Within RPBE ΔSCF on r²SCAN+rVV10 geometries, a Cl atom (bonded to Al, and to Ni of the surface) of intact adsorbed AlMeCl2 on bare (010) surface of NiSi (space group Pnma, b < a and b < c) (coverage 0.89 per nm²) (remark: its lab check passed, but had no case like this; the thin slab distorts; the surface is metastable, as it has a lower form; at best metastable, as a reacted form is lower) is found to have a Cl 2p3/2 core-level binding energy relative to E_F (calibrated against one experimental peak) of 198.96 eV.
A Cl atom (bonded to Hf of the surface) of the adsorbed product of the step TiCl3* → TiCl2* + Cl* (earlier: TiCl4 dissociates at its bond to Cl) on bare, unpassivated (-111) surface of the monoclinic polymorph of HfO2 (coverage 0.76 per nm²) was studied in HSE06 ΔSCF on r²SCAN+rVV10 geometries (remark: its lab check passed, but had no case like this; the product may have lower forms), where its Cl 2p3/2 BE (vs. E_vac of the adsorbate-free surface, one-point calibration to experiment) equals 203.35 eV.
A Cl atom (in Cl4Si2; bonded to Si, and to La of the surface; one of 2 alike) of reacted Si2Cl6 (split into Cl4Si2 (on La and O) and 2 × Cl (on La)) on bare hexagonal La2O3(0001) (coverage 0.83 per nm²) was studied in HSE06 ΔSCF on r²SCAN+rVV10 geometries (remark: its lab check passed, but had no case like this; other products may be lower; a little less sure, as it converged slowly), where its Cl 2p3/2 BE (vs. E_vac of the adsorbate-free surface, one-point calibration to experiment) equals 204.27 eV.
A Cl atom (bonded to Pt of the surface) of reacted SiMe3Cl (split into C3H9Si (on O) and Cl (on Pt)) on Pt(111)-(2×2) with 0.25 ML of O in fcc sites (coverage 0.94 per nm²) was studied in r²SCAN ΔSCF on r²SCAN+rVV10 geometries (remark: its lab check passed, but had no case like this; other products may be lower), where its Cl 2p3/2 core-level binding energy relative to E_F (calibrated against one experimental peak) equals 196.78 eV.
Within PBEsol ΔSCF on r²SCAN+rVV10 geometries, a Cl atom (bonded to Si of the surface; one of 2 alike) of reacted WCl5 (split into Cl3W (on Si) and 2 × Cl (on Si)) on bare Si(100), with buckled dimers (p(2×2)) (coverage 0.85 per nm²) (remark: its lab check passed, but had no case like this; other products may be lower) is found to have a Cl 2p3/2 BE (vs. E_vac of the adsorbate-free surface, one-point calibration to experiment) of 203.98 eV.
Within PBEsol ΔSCF on r²SCAN+rVV10 geometries, a Cl atom (in Cl2Zr; bonded to Zr, and to Ga of the surface) of the adsorbed product of the step O-H* + O-ZrCl3* → (O)2ZrCl2* + HCl (earlier: ZrCl4 binds at O-H and loses Cl as HCl) on amorphous InGaZnO4 with a surface OH density of 6.9 nm⁻² (coverage 0.86 per nm²) (remark: its lab check passed, but had no case like this; one small patch, and a learned potential made the glass; the surface is metastable, as it has a lower form; the product may have lower forms) is found to have a Cl 2p3/2 BE (vs. E_vac of the adsorbate-free surface, one-point calibration to experiment) of 203.33 eV.
Within r²SCAN ΔSCF on r²SCAN+rVV10 geometries, a Cl atom (bonded to Mo, and to In of the surface) of intact adsorbed MoO2Cl2 on bare bixbyite In2O3(111) (coverage 0.56 per nm²) (remark: its lab check passed, but had no case like this; at best metastable, as a reacted form is lower) is found to have a Cl 2p3/2 BE (vs. E_vac of the adsorbate-free surface, one-point calibration to experiment) of 204.54 eV.
A Cl atom (in Cl3HOV; bonded to V; accepting 2 H bonds from O) of the adsorbed product of the step O-H* + VOCl3 → O-VCl3(OH)* on low-cristobalite SiO2 (101) facet terminated by single silanols at 4.9/nm² (coverage 0.61 per nm²) was studied in PBEsol ΔSCF on r²SCAN+rVV10 geometries (remark: its lab check passed, but had no case like this; the product may have lower forms), where its Cl 2p3/2 BE (vs. E_vac of the adsorbate-free surface, one-point calibration to experiment) equals 203.89 eV.
Within RPBE ΔSCF on r²SCAN+rVV10 geometries, a Cl atom (in ClH2Si; bonded to Si) of the adsorbed product of the step SiH2Cl2 → SiH2Cl* + Cl* on pristine Au(111) (coverage 0.86 per nm²) (remark: its lab check passed, but had no case like this; the real surface's full reconstruction is left out; the product may have lower forms) is found to have a Cl 2p3/2 core-level binding energy relative to E_F (calibrated against one experimental peak) of 198.77 eV.
Within r²SCAN ΔSCF on r²SCAN+rVV10 geometries, a Cl atom (bonded to Ge of the surface) of the adsorbed product of the step ZrCl4 → ZrCl3* + Cl* on bare (100)-oriented germanium surface with asymmetric dimers in a primitive (2×2) pattern (coverage 0.78 per nm²) (remark: its lab check passed, but had no case like this; the product may have lower forms) is found to have a Cl 2p3/2 BE (vs. E_vac of the adsorbate-free surface, one-point calibration to experiment) of 203.06 eV.
Within HSE06 ΔSCF on r²SCAN+rVV10 geometries, a Cl atom (bonded to Al, and to Zn of the surface; Cl-Al 2.38 Å, Cl-surface Zn 2.30 Å) of intact adsorbed AlCl3 on hydroxylated wurtzite ZnO(0001), with 5.6 bridging OH per nm² (coverage 0.92 per nm²) (remark: its lab check passed, but had no case like this; the slab has an unscreened polarization field; partly dissociated, with a bond stretched by over 18%; the slab's own field lowers the top's lines by roughly 0.2 eV against the substrate's; at best metastable, as a reacted form is lower; a bond of the surface opens) is found to have a Cl 2p3/2 BE (vs. E_vac of the adsorbate-free surface, one-point calibration to experiment) of 202.08 eV.
Within PBEsol ΔSCF on r²SCAN+rVV10 geometries, a Cl atom (bonded to 3 Co of the surface) of the adsorbed product of the step MoO2Cl2 → MoO2Cl* + Cl* on pristine Co(0001) (coverage 1.19 per nm²) (remark: its lab check passed, but had no case like this; the product may have lower forms) is found to have a Cl 2p3/2 core-level binding energy relative to E_F (calibrated against one experimental peak) of 198.70 eV.
A Cl atom (bonded to Al, and to Mo of the surface) of intact adsorbed AlMeCl2 on pristine Mo(110) (coverage 0.89 per nm²) was studied in RPBE ΔSCF on r²SCAN+rVV10 geometries (remark: its lab check passed, but had no case like this; at best metastable, as a reacted form is lower), where its Cl 2p3/2 core-level binding energy relative to E_F (calibrated against one experimental peak) equals 198.95 eV.
Within r²SCAN ΔSCF on r²SCAN+rVV10 geometries, a Cl atom (bonded to S; one of 2 alike) of intact adsorbed SOCl2 on Ir(111)-(2×2) with 0.25 ML of O in fcc sites (coverage 0.98 per nm²) (remark: at best metastable, as a reacted form is lower) is found to have a Cl 2p3/2 core-level binding energy relative to E_F (calibrated against one experimental peak) of 197.91 eV.
Within PBEsol ΔSCF on r²SCAN+rVV10 geometries, a Cl atom (bonded to 3 W of the surface) of the adsorbed product of the step BCl3 → BCl2* + Cl* on pristine W(110) (coverage 0.88 per nm²) (remark: its lab check passed, but had no case like this; the product may have lower forms) is found to have a Cl 2p3/2 core-level binding energy relative to E_F (calibrated against one experimental peak) of 199.71 eV.
A Cl atom (in Cl2Ga; bonded to Ga) of reacted GaCl3 (split into Cl2Ga (on Co and Si) and Cl (on Co and Si)) on clean CoSi2(111) surface with Si–Co–Si trilayer termination (coverage 0.91 per nm²) was studied in PBEsol ΔSCF on r²SCAN+rVV10 geometries (remark: its lab check passed, but had no case like this; other products may be lower), where its Cl 2p3/2 core-level binding energy relative to E_F (calibrated against one experimental peak) equals 198.69 eV.